At the r2SCAN level, rhombohedral B<sub>3</sub>C<sub>17</sub> (space group R-3) shows a bulk modulus B of 352 GPa.

According to r2SCAN, orthorhombic ReCoP(101) surface (space group Pnma) has a WF of 4.7 eV.

At the r2SCAN level, tetragonal FeCo<sub>2</sub>Al<sub>4</sub> (space group I4/mmm) shows a largest atomic magnetic moment of 1.49 Bohr magnetons, a saturation magnetic polarisation J<sub>s</sub> of 0.03 T and a spin polarization ratio at the Fermi energy (absolute value) of 48 %.

According to r2SCAN+rVV10, trigonal zirconium tritelluride (ZrTe<sub>3</sub>) (space group P-3m1) has a mass per unit volume of 6.10 g cm⁻³ and an E<sub>coh</sub> per atom of 4.12 eV per atom. In experiments on ZrTe3 (P21/m), the density is 6970 kg/m³.

According to r2SCAN, monoclinic Bi<sub>2</sub>In<sub>3</sub>O<sub>8</sub> (space group C2/m) has a modulus of rigidity (G) of 33 GPa and an elastic modulus (E) of 90 GPa.

According to r2SCAN+U, β-sodium metavanadate (space group Pnma) has a heat of formation of -2.3 eV per atom. Experimentally, NaVO3 (C2/c) has a formation enthalpy of -1145.8 kJ/mol (298 K).

At the r2SCAN level, hexagonal Ra<sub>7</sub>H<sub>12</sub>Cl<sub>2</sub> (space group P-6) shows a mass per unit volume of 5.98 g cm⁻³, a signed distance to the hull of all other phases (positive above) of -5 meV atom⁻¹ and an E<sub>coh</sub> per atom of 2.84 eV per atom.

At the HSE06 level, orthorhombic MgHf<sub>2</sub>O<sub>5</sub> (space group Cmcm) shows a computed electronic band gap of 6.5 eV.